Computed values

- atom of cobalt in place of silicon at the coincidence boundary between Si-terminated (111) CoSi2 and N-terminated (0001) TaN of the WC structure type, one antisite atom per 0.86 nm², matched at 7:12 surface cells, rotated by 10.9°, TaN strained by -2.2% and -2.2%: DFT-r2SCAN (remark: not checked against measurements; an idealized interface, with no sites tried inside the TaN; a lower structure may exist; the clean interface may be only metastable; the antisite atom relaxes over 1 Å off that site) E_seg,min (from a substitutional site in bulk CoSi2, negative if bound) -0.46 eV
- decomposition of adsorbed Al(CH3)2Cl to adsorbed Al(CH3)Cl and adsorbed CH3 on Al-terminated θ-CuAl2(001): rev-vdW-DF2 Al-C separation at the saddle point for the dissociating bond 2.71 Å, magnitude of the imaginary vibrational wavenumber at the saddle point, slab kept rigid 94 cm⁻¹, net Bader charge of the adsorbate at the transition state -0.60 e, zero-point energy correction to the forward activation energy 0.00 eV
- N on O's site in amorphous InGaZnO4 of low density (4.75 g/cm³), at an O site originally bonded to Zn at 2.06 Å, In at 2.07 Å, In at 2.09 Å: HISS (remark: a learned potential made the glass; not checked against measurements, and a related check on crystals missed; a single hole may be bound too weakly; one site in one model) correlation energy U 0.77 eV
- CO on unpassivated, bare Ta(110), coverage 0.81 per nm², intact: RPA@PBEsol//r²SCAN+rVV10 (remark: not checked against measurements) adsorption energy E_ads (negative = exothermic) -2.48 eV
- an isolated pair of neutral Sr and Xe atoms, lowest electronic state found, relative to the separate atoms: scalar-relativistic MP2 (remark: not checked against measurements) pair potential V(r) at r = 0.9 Å 404.9 eV, pair potential V(r) at r = 1 Å 274.3 eV, pair potential V(r) at r = 1.1 Å 192.1 eV, pair potential V(r) at r = 1.2 Å 137.0 eV, pair potential V(r) at r = 1.3 Å 98.54 eV, pair potential V(r) at r = 1.4 Å 71.97 eV
- TiO2 anatase, (100) film at 0% biaxial strain, space group I41/amd: DD-PBE0 on r²SCAN+rVV10 geometries (remark: not checked against measurements) calculated VBM–CBM gap 3.50 eV
- a-In2O3, O atom (bonded to 4 In at 2.12 to 2.24 Å), defect-free, quenched sample 3: DFT-r2SCAN (remark: such values missed their lab check; a learned potential made the glass) C_Q(¹⁷O) 2.50 MHz, EFG asymmetry parameter η 0.44
- clean Ru(0001) surface versus an a-SiO2 surface with 4.1 OH groups per nm², initial uptake of tricarbonyl(trimethylenemethane)ruthenium after the inhibitor butylamine (100 Pa; a layer with a one-molecule gap in each cell wherever it stays), precursor at 10 Pa: transition-state theory on r²SCAN+rVV10 (no better than guessing on published processes) (remark: this method missed its lab check on sticking probabilities; first steps on ideal surfaces, not a film's selectivity; one patch of a glass that a learned potential made; the limits are for a further step that takes 1 s or no time; the reference surface relaxed to a lower form; the slab has a lower form; this approach missed its lab check on selectivity; uptake on Ru(0001) may be too high) lower limit of the common logarithm of the Ru(0001)-to-SiO2 uptake-rate ratio at 250 °C 7.3, lower limit of the common logarithm of the Ru(0001)-to-SiO2 uptake-rate ratio at 350 °C 7.0, orders of magnitude by which uptake on Ru(0001) is faster than on SiO2 at 250 °C, upper limit 8.8, orders of magnitude by which uptake on Ru(0001) is faster than on SiO2 at 350 °C, upper limit 10.3